Computed values

the asymmetric 50.1° grain boundary (2 -3 0)/(-2 8 -7) (Σ39) in fcc Al by DFT (r2SCAN) (remark: a lower structure may exist) -> radius of the largest interstitial hole, to the nearest nucleus 2.24 Å
WCl5(ads) on surface-fluorinated monoclinic-phase HfO2(-111) with 18.3 F per 100 Å², coverage 0.76 × 10¹⁴ cm⁻², molecular state by r²SCAN+rVV10 (remark: the surface is metastable, as it has a lower form; a bond of the surface opens) -> shortest bond from adsorbate Cl to surface Hf 2.49 Å, shortest bond from adsorbate W to surface F 2.13 Å, largest change in W-Cl bond length on adsorption 0.334 Å
shorted HfO2-based FeCAP (Pca21 phase, (001) orientation) with NiSi2(001) electrodes terminated by silicon, 8 cation planes thick, fluorite-type NiSi2 strained to fit the film, abrupt single-domain model, polarization counted from cubic fluorite, planes counted from the interface that the polarization points away from by r²SCAN+rVV10 (remark: not checked against measurements; the electrode is strained by up to 6.7%; an electrode reconstructed) -> density of states at the Fermi level in cation plane 1 0.062 per eV per cation, density of states at the Fermi level in cation plane 2 0.0032 per eV per cation, density of states at the Fermi level in cation plane 3 0.00021 per eV per cation, density of states at the Fermi level in cation plane 4 2.4e-05 per eV per cation, density of states at the Fermi level in cation plane 5 7e-05 per eV per cation, density of states at the Fermi level in cation plane 6 0.00092 per eV per cation
gas-phase reaction Ru(C2H5)Cp(CO)2 + SiH(NH2)3 → RuH(C2H5)(CO)2 + Si(NH2)3(cyclo[CHCHCHCHCH]), second reactant: a molecular model of a hydride on nitride; surface modeled: silicon nitride by ωB97M-V//ωB97X-D3(BJ) (ωB97X-V for some structures) (remark: not checked against measurements) -> reaction enthalpy at 298 K 164.0 kJ/mol, Gibbs energy of reaction at 100 °C and 1 bar 153.5 kJ/mol, Gibbs energy of reaction at 200 °C and 1 bar 150.7 kJ/mol, Gibbs energy of reaction at 300 °C and 1 bar 147.7 kJ/mol, Gibbs energy of reaction at 400 °C and 1 bar 144.8 kJ/mol
an isolated pair of neutral Be and N atoms, lowest electronic state found, relative to the separate atoms by scalar-relativistic r²SCAN (remark: not checked against measurements) -> interaction energy (0.6 Å apart) 54.27 eV, interaction energy (0.7 Å apart) 35.09 eV, interaction energy (0.8 Å apart) 20.85 eV, interaction energy (0.9 Å apart) 10.95 eV, interaction energy (1 Å apart) 4.955 eV, interaction energy (1.1 Å apart) 1.564 eV
Cu(111) (clean surface), reaction Hf(NMe2)4 → C8H23HfN4* + H* (by C-H scission; Hf(NMe2)4 = tetrakis(dimethylamido)hafnium) at a full inhibitor layer of benzotriazole (bound by benzotriazole → C6H4N3* + ½ H2; 4.7 per nm²), less one molecule per cell,, 1.48 nm² of surface per supercell by optB88-vdW//r²SCAN+rVV10 (remark: not checked against measurements; the inhibitors move aside, over an unknown barrier) -> transition-state energy (relative to the separated reactants) 0.63 eV, activation barrier (from the adsorbed state) 1.52 eV, reaction energy (from the separated reactants to the adsorbed products) -0.53 eV
F at an interstitial site in amorphous In-Ga-Zn oxide (In:Ga:Zn = 10:1:1 at. ratio), fluoride site in the -1 state, F bound to 2 In (2.07, 2.21 Å), EF at the CB edge, ref. ½F2 by DD-PBE0 (remark: a learned potential made the glass; not checked against measurements; one site in one model) -> formation energy (charge -1) -3.31 eV
(01-12) surface of InF3, reaction In(py)* + 3 F* → In vacancy + InF3(py)(g) (py = pyridine) at a top In atom (originally bonded to 6 F), periodic surface cell, 1.17 nm² in area by r²SCAN+rVV10 (remark: not checked against measurements) -> desorption energy of the etch product 4.64 eV
clean silicon (001) 2×1 surface with SB steps of the rebonded type, reaction PH3(g) → PH2* + H* (dissociative adsorption) at the two atoms of the upper terrace's last dimer (bare Si and bare Si), slab model with a 4.73 nm² lateral cell by r²SCAN+rVV10 (remark: a bare dimer is flat rather than buckled in some state; the steps were kept buckled, though a level form with spins is lower in some methods) -> zero-point correction to the activation barrier (from the adsorbed state) -0.09 eV, zero-point correction to the transition-state energy (relative to the separated reactants) 0.00 eV, zero-point correction to the adsorption energy before reaction 0.09 eV
amorphous InGaZnO4 of low density (4.75 g/cm³), In atom (neighbours O at 2.07, 2.07, 2.12, 2.20 and 2.26 Å; nearest metal Zn at 2.78 Å; 2.59 Å from the defect) at an O vacancy (charge +1; the missing O was bonded to 2 In, 1 Ga and 1 Zn; nearest metals Ga at 2.1 Å, In at 2.1 Å, Zn at 2.6 Å, In at 2.6 Å and Zn at 3.5 Å) by LAK on r²SCAN geometries (remark: not checked against measurements; a learned potential made the glass; the isotropic part lacks core polarization; this form is never the stable one in HSE06) -> isotropic ¹¹⁵In hyperfine coupling 78.0 MHz, principal ¹¹⁵In hyperfine value (smallest in size) 76.0 MHz, principal ¹¹⁵In hyperfine value (middle in size) 77.0 MHz, principal ¹¹⁵In hyperfine value (largest in size) 80.0 MHz
Ru(0001) (clean surface), reaction NMe3 → C3H8N* + H* (by C-H scission; NMe3 = trimethylamine), surface cell area 1.01 nm², p = 10 Pa by transition-state theory on optB88-vdW//r²SCAN+rVV10 (remark: r2SCAN+rVV10 missed its lab check on sticking probabilities) -> Arrhenius activation energy of the reaction from the adsorbed state (250 °C) 0.63 eV, log10 of the rate constant of the reaction from the adsorbed state in s⁻¹ (250 °C) 6.8, log10 of the reverse rate constant in s⁻¹ (250 °C) 4.1, log10 of the reaction probability per collision (250 °C) 0.0
β-silicon nitride, Mg–vacancy defect pair (Mg_Si–Va_N), at the N site with 3 Si neighbors (average distance 1.73 Å), spin moment 0 μB in the -1 charge state and 1 μB in the -2 charge state by HISS (remark: such values missed their lab check) -> relaxation energy (charge -1, from the geometry of charge -2) 1.04 eV, Huang Rhys factor (charge -1, from the geometry of charge -2) 24, effective phonon energy (charge -1, along the -1/-2 configuration coordinate) 37 meV, relaxation energy (charge -2, from the geometry of charge -1) 1.09 eV, Huang Rhys factor (charge -2, from the geometry of charge -1) 24, effective phonon energy (charge -2, along the -1/-2 configuration coordinate) 40 meV